Simulation summary

crystal; space group; system; functional; remark; result; measured
Ta₂NbMoTe₈; No. 6; -; r2SCAN, for the best-conducting or the mean polarisation; above a zero of ε1 at 1.33 eV that is too damped to count; lowest plasmon excitation energy (polarization-averaged or polarized along the best-conducting direction) 18.81 eV; -
LaYO₂; No. 166; -; DFT (r2SCAN); -; E_form -3.05 eV per atom; -
C₆H₅ON₂Cl; No. 14; -; the Bethe-Salpeter equation (on r2SCAN's bands); -; "BSE-calculated electron–hole binding energy of the lowest-lying spin-singlet exciton 2.108 eV; E(S1) − E(T1) 695.0 meV; oscillator strength of the first bright exciton along its strongest polarization direction 0.9 per nm³; first bright exciton's total oscillator strength 0.31 per nm³; energy difference ΔE between the first non-dark singlet state and the lowest singlet state 0.000 meV; splitting between the lowest singlet and the lowest bright exciton 343 meV"; -
La₃SbO; No. 221; -; r2SCAN+rVV10; -; "G 31 GPa; Young's modulus of elasticity 83 GPa"; -
Hf₆CoBi₂; No. 189; -; Eliashberg theory (on r2SCAN's linear response, with PBEsol's spin-orbit correction); -; "Sommerfeld coefficient γ (r2SCAN, SOC-corrected where applicable) 18.64 mJ/(mol K²); superconducting transition temperature from anisotropic Eliashberg theory in r2SCAN, including any correction for spin-orbit coupling 1.3 K; electron-phonon coupling constant λ 0.57; Tc (iso. Eliashberg, r2SCAN, incl. any SOC correction) 1.2 K; clean-limit London penetration depth (r2SCAN, with any spin-orbit correction) 77 nm; intrinsic coherence length ξ0 (r²SCAN, SOC-corrected where applicable) 275 nm"; -
CdI2-type TiTe₂; -; -; r2SCAN+D4; -; "current spin polarization (I_maj − I_min)/(I_maj + I_min) 0.00 %; square root of the Fermi-surface average of v_F² 4.10 10⁵ m/s; unscreened plasma frequency along a 2.96 eV; plasma frequency for light polarized along b 2.96 eV; c-axis plasma frequency 1.63 eV; smallest unscreened plasma frequency for any polarisation direction 1.63 eV"; -
inverse spinel Zn₂SnO₄; No. 74; -; r2SCAN+rVV10; -; "volumetric mass density 6.45 g/cm³; energy relative to competing phases 13 meV per atom; cohesive energy 4.35 eV per atom"; Zn2SnO4 (spinel, Fd-3m): density 6.393 g/cm³ (X-ray density)
PbBeGeO₄; No. 173; -; DFT (r2SCAN); -; "volumetric mass density 6.17 g/cm³; energy relative to competing phases 21 meV per atom; cohesive energy 5.13 eV per atom"; -
ordered Ge₀.₁₂₅Si₀.₈₇₅O₂; No. 71; -; AMSET without the carriers' screening of phonons (r2SCAN's bands fitted to HSE06's, with spin-orbit coupling); -; "fraction of electron scattering due to polar phonons in the pure crystal at 900 K 93 %; n-type power factor anisotropy at 900 K (AMSET, best-axis peak over worst-axis value at the same doping) 3.0; maximum n-type power factor along the best axis at 900 K (AMSET) 2.6 μW/(cm K²); electrical conductivity at an electron concentration of 10¹⁹ cm⁻³ and 900 K (AMSET) 12 S/cm; μe (n = 10¹⁹ cm⁻³, 900 K, AMSET) 8 cm²/(V s)"; -
Mg3MoO6; R3; -; DFT (r2SCAN); -; static dielectric constant 17.2; -
La₆FeTl₂; No. 189; -; r2SCAN+rVV10; -; "volumetric mass density 7.69 g/cm³; energy relative to competing phases 49 meV per atom; cohesive energy 4.14 eV per atom; density of states at the Fermi level 0.60 per eV per atom"; -
BaGe₂O₅; No. 64; temperature: 600, bands: hse06, doping: 19; r2SCAN's bands fitted to HSE06's (with spin-orbit coupling); -; Eg used (HSE06+SOC, < 0 for band overlap) 3.97 eV; -
α-V₂O₅; -; -; hybrid DFT (HSE06); -; calculated bandgap energy 3.25 eV; band gap 2.17 eV
chalcopyrite LiInTe₂ (102) surface; -; -; DFT (r2SCAN); -; surface formation energy 0.36 J/m^2; -
Ta₃N (303̄1) surface; No. 182; -; DFT (r2SCAN); -; surface formation energy 2.83 J/m^2; -
MgZn₂O₃; No. 36; temperature: 300; DFT (r2SCAN); -; phonon thermal conductivity along the c axis at 300 K from r2SCAN Boltzmann transport calculations 30.10 W/(m·K); -
Sc₂UO₆; No. 162; -; hybrid DFT (HSE06); -; calculated bandgap energy 3.31 eV; -
BaGa2Se4; Cccm; -; r2SCAN+rVV10; -; bulk elastic modulus 32 GPa; -
Ti₂N₂F; No. 139; -; DFT (r2SCAN); -; r2SCAN electron-phonon resistivity at 300 K in the lowest-resistivity direction 30.69 μΩ cm; -
skutterudite Sn3Ir2S3; R-3; -; strained cells' stresses (r2SCAN); -; AMSET input longitudinal modulus 203 GPa; -
SiSe; No. 36; -; AMSET without the carriers' screening of phonons (r2SCAN's bands fitted to HSE06's, with spin-orbit coupling); -; "AMSET-calculated hole mobility μh at 600 K 17 cm²/(V s); (S²σ)_max for hole doping (AMSET, T = 600 K) 9.3 μW/(cm K²); p-type Seebeck coefficient S (10¹⁹ cm⁻³, 600 K, AMSET) 398 uV/K; ZT_max (p-type, T = 600 K, κph assumed) 0.43; AMSET hole mobility along the second-best axis at 600 K 8 cm²/(V s); intrinsic hole–polar-phonon scattering rate at 600 K 143.9 per ps"; -
Mo₂BeB; No. 38; -; isotropic Eliashberg theory in r2SCAN; -; r2SCAN superconducting transition temperature from isotropic Eliashberg theory 1.3 K; -
Zn3SeS2; Fdd2; -; r2SCAN+rVV10; -; "volumetric mass density 4.62 g/cm³; energy relative to competing phases 6 meV per atom; cohesive energy 3.24 eV per atom"; -
SrFeIrO₆; No. 149; -; DFT (r2SCAN); -; "G 45 GPa; Young's modulus of elasticity 119 GPa"; -